First-principles data

r²SCAN on HSE06 geometries run on monoclinic ZrO₂ (P2₁/c, no. 14), Mg-on-Zr substitution neighboring an Y-on-Zr substitution, charge 0, spin 1/2, about C1 symmetry, nucleus: Zr with 7 O at 2.11 to 2.28 Å, 3.12 Å from the atom with the most spin (remark: the isotropic part is numerically unsure by about 3 MHz; the isotropic part lacks core polarization; in a test radical the isotropic part was over 25% off the all-electron value) finished: isotropic ⁹¹Zr hyperfine coupling a = 3.85 MHz